Simulation summary

crystal  space group  case  theory  remark  result
La2SbO2  I4/mmm  (101)-oriented surface, 3.8 Å film  vdW-DF-cx  doubtful: it includes the strain energy of another functional's geometry  surface energy 1.00 J/m^2
Ti2PdN  P63/mmc  neutral Pd self-interstitial, 32-atom cell  TM  -  average DOS within approximately ±0.4 eV of the Fermi level 0.721 states/eV per atom
ordered In0.5Ga0.5As0.5Sb0.5  Cm  -  DFT (r2SCAN)  -  volume 28.7 A^3/atom
Sr2LaF8  Immm  -  DFT-PBEsol  -  formation energy per atom -3.60 eV per atom
indium monobismuthide  P4/nmm  (101)-oriented surface, 13.8 Å film  hybrid DFT (HSE06)  -  work function φ 4.01 eV
MgAu2ZnAl  P3m1  neutral Al on the Mg site, 30-atom cell, from the pure elements  PET-OMAD-S (machine-learned potential)  -  defect formation enthalpy ΔH_f 0.29 eV
YbCuSb  P63/mmc  Ag atom occupying a Cu lattice site, 1 in 8  DFT-PBEsol  doubtful: the average over energy may be far from the value at the Fermi level itself, and can even change the other way  average DOS within approximately ±0.4 eV of the Fermi level 3.941 states/eV per atom
K2Pt  Fm-3m  (110)-oriented surface, 10.6 Å film  DFT (r2SCAN)  -  E_vac − E_VBM 3.17 eV
PrNiGe2  Cmcm  -  DFT-PBEsol  -  formation energy per atom -0.75 eV per atom
calcium difluoride  Pnma  Pb atom occupying a Ca lattice site, 1 in 8  DFT-PBEsol  -  substitutional energy 4.95 eV
Ni2AgSi  P4/mmm  (110)-oriented surface, 9.7 Å film  hybrid DFT (HSE06)  -  theoretical band-gap energy 0.00 eV
Ta2Nb7  C2/m  -  PET-OMAD-S (machine-learned potential)  without LO-TO splitting  ω_max(Γ) 184 cm⁻¹
La2CoAlO6  R-3  (11-20)-oriented surface, 10.7 Å film  EV93  -  CBM depth below vacuum 3.88 eV
CaHgSn  -  (10-10)-cut slab, about 8 Å thick, with Cd for the outermost Hg  HISS+SOC  -  average DOS within approximately ±0.2 eV of the Fermi level 0.492 states/eV per atom
ordered Cu2SnTe2.5S0.5  P1  -  DFT-PBEsol  -  average distance from Te to its 4 nearest neighbors 2.648 Å
Hf4Cr2CN5  P-3m1  neutral C monovacancy, 48-atom cell, from the pure elements  DFT (r2SCAN)  -  defect formation enthalpy ΔH_f 2.11 eV
Mg2B  P-3m1  Al atom occupying a B lattice site, 1 in 18  r²SCAN+SOC  -  average DOS within approximately ±0.4 eV of the Fermi level 0.297 states/eV per atom
ordered Mg0.25Cd0.25Hg0.5Te  R3m  (11-20)-oriented surface, 11.5 Å film  hybrid DFT (HSE06)  -  theoretical band-gap energy 1.59 eV
HfW3N2  P4mm  -  BLYP  -  average DOS within approximately ±0.4 eV of the Fermi level 0.328 states/eV per atom
In5N3P2  Cm  Sn atom occupying an In lattice site (site 3 of 5), 1 in 15  DFT (r2SCAN)  -  lattice constant a 6.542 Å; unit cell dimension b 3.778 Å; lattice parameter c 15.81 Å; average bond length at the dopant site (4 nearest neighbors) 2.456 Å; ΔV_atom/V_atom 0.444 %
Hf6IrSb2  P31m  neutral Hf monovacancy (13-fold site), 27-atom cell  DFT-PBEsol  -  average DOS within approximately ±0.4 eV of the Fermi level 0.781 states/eV per atom
MnAgZn  P4/nmm  (110) surface, 3.9 Å film  hybrid DFT (HSE06)  -  work function φ 4.48 eV
MgLaGa2Al  I-4m2  neutral Al on the Mg site, 25-atom cell  OFR2  -  average DOS within approximately ±0.4 eV of the Fermi level 0.441 states/eV per atom
ZrIr2Si  -  (001)-cut slab, about 10 Å thick (on the ordered crystal's own axes), with Co for the outermost Ir  DFT-PBEsol  -  ⟨d_NN⟩ 2.396 Å; vertical distance between the top and bottom atoms 9.231 Å; minimum distance d_min from a substitution site to any atom in the rest of the slab 2.201 Å
ZrTaV4  F-43m  -  DFT (r2SCAN)  -  lattice constant a 7.217 Å
CaY2ZrAs4  P2/m  Si atom occupying an As lattice site (next to 1 Ca, 3 Y and 2 Zr), 1 in 16  DFT-PBEsol  -  average DOS within approximately ±0.4 eV of the Fermi level 0.255 states/eV per atom
Ti2VO6  C222  Cr substituting for V, 1 in 4  HISS  -  net spin magnetisation per cell 5 Bohr magnetons; maximum site-projected spin moment 1.605 Bohr magnetons
scheelite-type calcium molybdenum oxide  I41/a  Lu atom occupying a Mo lattice site, 1 in 8  rev-vdW-DF2  -  net spin magnetisation per cell 3 Bohr magnetons; maximum site-projected spin moment 0.450 Bohr magnetons
FeIr2  C2/m  (100) surface, 9.3 Å film  DFT (r2SCAN)  not the ground state  work function φ 5.02 eV
Mg2Sc2Ag3  R-3m  (0001) surface, 7.1 Å film  DFT-PBEsol  doubtful  work function φ 3.69 eV
NiAs-type ScTe  P63/mmc  -  DFT-PBEsol  -  average DOS within approximately ±0.4 eV of the Fermi level 0.788 states/eV per atom
Ti2Ga  I4/mmm  Si substituting for Ga, 1 in 9  DFT (r2SCAN)  -  average DOS within approximately ±0.4 eV of the Fermi level 0.700 states/eV per atom